Simulation summary

At the rev-vdW-DF2 level, SnSSe(Se-Sn-S)/HfSe₂ on sliding AbC AbC → AbC BcA, SnSSe on top and its atoms listed from the bottom (site order bottom to top, uppercase = anion, coherently strained layers) (remark: not checked against measurements; sensitive to the choice of valence shells) shows an AbC AbC stacking interlayer binding energy of 18.96 meV/Å², a sliding barrier relative to AbC AbC stacking of 24.44 meV per unit cell, an energy barrier per unit area for interlayer sliding away from AbC AbC stacking of 2.011 meV/Å², a barrier for layer sliding away from the AbC BcA registry of 7.10 meV per unit cell and a peak interlayer shear stress (AbC AbC start) of 394 MPa. According to r²SCAN, S on O's site in alpha-Al2O3 in R-3c (charge +4, S relaxed off the site, like an interstitial beside a vacancy) has a 2nd shortest S–Al distance, counting neighbors of S and of its unrelaxed position of 2.36 Å, a S–Al stretching force constant for the 2nd nearest Al atom among the neighbors of S and of its initial site of 6.1 eV/Å², a d(S–Al) for the 3rd closest Al neighboring S or its starting site of 2.92 Å, a S–Al stretching force constant for the 3rd nearest Al among the neighbors of S and of its initial site of 1.3 eV/Å², a sulfur–aluminum separation for the 4th closest Al in the combined coordination environment of S and its unrelaxed site of 3.29 Å and a S–Al bond-stretching force constant (4th closest Al atom among the neighbours of S and of its original site) of 0.9 eV/Å². At the RPBE level, O diffusion along the Σ5 (310)[001] symmetric tilt grain boundary in bcc Mo (remark: the same calculation in r2SCAN missed its lab check; the path in the bulk is nearly flat, and its top is unsure) shows an activation energy in the easiest direction minus the bulk value of 0.61 eV. At the LAK on r²SCAN geometries level, an O atom (bonded to 4 In; 3.71 Å from the defect) at an O vacancy with one H 2.1 Å away (charge -1; as H on metal; the missing O was bonded to 3 In; the metals nearest to the vacant site are In at 1.6 Å, In at 1.8 Å, In at 2.1 Å, In at 3.6 Å and In at 3.8 Å) in glassy In₂O₃ (remark: such values missed their lab check; a learned potential made the glass; it may ionize in a larger cell; metals trap two of the electrons, and in HSE06 such forms are almost never as stable as charge +1; the sign means little, as η is near 1) shows an electric quadrupole coupling constant C_Q of the O-17 nucleus of -2.82 MHz. At the GGA-PBEsol level, cubic Pd in Fm3̄m (under [100] uniaxial tensile stress) (remark: the same calculation in r2SCAN missed its lab check; in r2SCAN an instability sets in before the peak) shows an ideal strength in tension (first peak of the true stress vs. strain curve) of 28.4 GPa. According to optB88-vdW//rev-vdW-DF2, ZrCpCl2 adsorbed on Al-terminated D023-ZrAl3(110) (remark: the same calculation in rev-vdW-DF2 missed its lab check) has a formation energy ΔEf with respect to solid zirconium and gaseous CH₄, HCl and H₂ of -0.10 eV. At the PBE0-D3(BJ) on r²SCAN+rVV10 geometries level, the reaction Ge-O + HBr → Ge-Br + H-O of one molecule with one Ge-O bond in GeO₂ with an amorphous structure (a single typical 1.75 Å bond between the attacked Ge (bound to 4 O) and the leaving O (bound to 2 Ge, bond angle 135°)) (remark: barely checked against measurements; a learned potential made the glass; other bonds change too; probably about 0.2 eV too low, to judge by coupled cluster on molecules; the highest of 2 saddles; the attacked bond doesn't fully break) shows a transition-state energy relative to the gas-phase molecule and pristine glass of 0.78 eV and an Ea (from the molecule's lowest state next to the bond) of 1.23 eV. According to r²SCAN, an O atom (bonded to 3 In and 1 Zn; 2.77 Å from the defect) at an O vacancy (charge 0; the missing O was bonded to 2 In and 2 Zn; nearest metals Zn at 1.4 Å, In at 1.8 Å, Zn at 1.9 Å, In at 2.5 Å and In at 3.5 Å) in amorphous In-Ga-Zn oxide (In:Ga:Zn = 2:1:3) (remark: such values missed their lab check; a learned potential made the glass) has an electric quadrupole coupling constant C_Q of the O-17 nucleus of 3.11 MHz and a ηQ of 0.80. According to PBEsol on HSE06 geometries, the Mg_Zr-N_O associate in monoclinic ZrO₂ in P2₁/c (charge +2, spin 1/2, on the O site with 3 Zr at a mean 2.09 Å, about C1 symmetry, nucleus: Mg with 4 O at 1.94 to 2.03 Å and 1 N at 2.03 Å, part of the defect, 2.03 Å from the atom with the most spin) (remark: the isotropic part lacks core polarization) has an A_iso(²⁵Mg) of -12.5 MHz and an anisotropic ²⁵Mg hyperfine coupling constant b (A∥ = a + 2b) of -1.39 MHz. At the HSE level, the B_Si-Sn_Si associate in quartz (SiO₂) in P3₂21 (minimum-energy configuration at every charge state) (remark: the supercell may bias an open shell's anisotropy; not checked against measurements) shows a lowest eigenvalue of the elastic dipole tensor in charge state 0 (positive for lattice expansion) of -5.1 eV, an intermediate principal elastic dipole component, charge 0 (sign convention: positive = expansive) of 1.5 eV and an elastic dipole tensor, max. principal value (q = 0, > 0 for expansion) of 2.6 eV. At the LDA level, polar Pca2₁ ZrO₂ with anion-site C at 1.56% and charge-compensating O vacancies at 1.56% of the O sites (variable-cell relaxation to zero stress, Zr₃₂CO₆₂ supercell) (remark: not checked against measurements) shows a mean optical dielectric constant of 5.67. According to RPBE, an O dangling bond backed by a single Si near the interface of amorphous SiO₂ deposited on monolayer MoS₂ (1.6 Å into the amorphous SiO2 from interface 1, total charge 0, reaction: O-H + H′2 → O-H′ + HH′) (remark: one path at one site in one model; the same calculation in HSE06 missed its lab check) has an energy barrier from the initial state to the transition state of 2.07 eV, a reverse reaction barrier of 2.07 eV and an EFS − EIS of 0.00 eV. At the r²SCAN+rVV10 level, a C atom (in CH3Al; bonded to 3 H and Al) of reacted AlMe3 (split into CH3Al (on Ga and N) and 2 × CH3 (on Ga)) on bare GaN(10-10) (coverage 1.01 per nm²) (remark: other products may be lower) shows a smallest bonded C–H distance of 1.09 Å, a distance from C to its farthest bonded H neighbor of 1.10 Å, an internuclear distance of the carbon-aluminum bond of 1.93 Å and a vertical distance above the highest heavy atom of the adsorbate-free surface of 3.1 Å. According to r²SCAN molecular dynamics, one impact of a neutral 50 eV Ar atom on Si0.5Ge0.5(100)-(2×1), with one Cl on each dimer atom (incident at 55° from the normal, on a line that passes 1.64 Å from Cl 2.0 Å above the top and 1.44 Å from Cl 1.9 Å above the top, slab at 0 K, depths below the host's highest atom, negative above it) (remark: one trajectory, not a mean) has a total kinetic energy of the slab atoms after 26.8 fs of 2.70 eV, a total kinetic energy of the slab atoms after 31.2 fs of 2.24 eV, a total kinetic energy of the slab atoms after 38.9 fs of 6.46 eV, a total kinetic energy of the slab atoms after 46.4 fs of 15.21 eV, a total kinetic energy of the slab atoms after 63.3 fs of 17.90 eV and a total kinetic energy of the slab atoms after 81.2 fs of 17.57 eV. According to r²SCAN-D4/SMD//B3LYP-D4, the solution-phase reaction SiF₃(SbH₂) + H₂O → SiF₃(OH) + SbH₃ (solvent: water) (undissociated solutes at 1 mol L⁻¹ in pure water, no explicit solvent molecules) (remark: checked against only a few measurements) has a reaction Gibbs energy ΔrG at 25 °C of -85.8 kJ mol⁻¹. At the GGA-PBEsol level, F diffusion along the coincidence interface of Rh(111) with bcc Ta(110) (6:5 surface unit cells, twist angle 19.5°, in-plane strain in Ta of -0.4% and -2.4%) (remark: the same calculation in r2SCAN missed its lab check; an idealized interface; metastable, as the host can rebuild around the defect; may depend on the cell's width) shows a F_Rh–V_Rh pair migration barrier along [1̄01] of 1.41 eV. According to r²SCAN+rVV10, SiH(NMe2)3 adsorbed on fluorinated β-Ga2O3(010), with 2.9 terminal F and 8.7 bridging F per nm² (coverage 0.73 per nm², intact) (remark: the surface is metastable, as it has a lower form) has a Q_Bader(adsorbate), net of 0.51 e and a vacuum level shift upon adsorption of -1.33 eV. At the RPBE level, a single Sb adatom on TiN(111), with a full layer of O in the places of the next N (remark: not checked against measurements; an idealized termination) shows an atomic adsorption energy with respect to the isolated atom (negative means binding) of -0.228 eV. According to RPBE//rev-vdW-DF2, dissociation of adsorbed SiH₂Cl₂ into SiHCl₂* and H* on the Co/Si-terminated (100) surface of CoSi at a Cp precoverage of 1.9 nm⁻² (1.56 nm² surface supercell) has an ETS − EIS, with the adsorbed reactant as initial state of 0.27 eV, a reverse activation barrier from the separately adsorbed products of 0.20 eV and a saddle-point energy with respect to the gaseous reactant of -0.48 eV. At the B2GP-PLYP-D3(BJ)//ωB97X-D3(BJ) level, the gas-phase ion-pair formation e⁻ + Zr(NMe2)3(O2CH) → Zr(NMe2)3⁺ + O2CH⁻ + e⁻ (remark: not checked against measurements) shows a thermochemical threshold Eth(0 K) of 7.38 eV. According to LAK on r²SCAN geometries, a Ga atom (bonded to 4 O; to 5 O without the defect; 2.46 Å from the defect) at an O vacancy holding one H (charge +1; as H on metal; the missing O was bonded to 1 In and 2 Ga; nearest metals Ga at 1.9 Å, Ga at 2.5 Å, In at 2.6 Å, In at 2.9 Å and Ga at 3.6 Å) in a-InGaO (In:Ga = 2:1) (remark: such values missed their lab check; a learned potential made the glass) has a ⁷¹Ga C_Q of 13.6 MHz. At the LC-ωPBE-D3(BJ)/SMD//B3LYP-D4 level, the solution-phase reaction HCl + Zr(OH)(OSiH₃)₃ → SiH₃(OH) + ZrCl(OH)(OSiH₃)₂ (solvent: water) (undissociated solutes at 1 mol L⁻¹ in pure water, no explicit solvent molecules) (remark: checked against only a few measurements) shows a reaction Gibbs energy ΔrG at 25 °C of -16.1 kJ mol⁻¹. According to r²SCAN ΔSCF, an O atom (of a hydroxyl; neighbours Ga at 1.91 Å (which has 5 O), Zn at 1.93 Å (4 O); H at 0.984 Å; 0.98 Å from the defect) at interstitial H (charge +1; as a hydroxyl; nearest metals Ga at 2.4 Å, Ga at 2.5 Å, Zn at 2.5 Å, Ga at 2.6 Å and Ga at 3.4 Å) in a-GaZnO (Ga:Zn = 2:1) (remark: a learned potential made the glass; includes a lasting rearrangement of the glass; without the cell's charged background, about 0.2 eV higher per unit of positive charge) has a XPS chemical shift ΔEb of the O 1s level relative to its mean in the defect-free film of 0.48 eV. At the PBEsol on r²SCAN geometries level, vacancy-mediated migration of tantalum in hexagonal WC in P6̄m2 (at a W lattice site with a paired W vacancy, rich limits bounded by the pure elements or by spontaneously forming vacancies, no competing compounds included) (remark: the same calculation in r2SCAN missed its lab check; diffusion in real samples may be far faster) shows a diffusion activation energy at the equilibrium vacancy concentration under W-rich conditions of 10.55 eV and a diffusion activation energy at the equilibrium vacancy concentration under C-rich conditions of 10.06 eV.